We ran r²SCAN on AlCuLu2O5 (space group P-6m2, #187) and found that its atomic volume is 13 Å³/atom.
We ran PBE on AlAs3Ru6Sr (space group P-6m2, #187) and found that its atomic volume is 16 Å³/atom.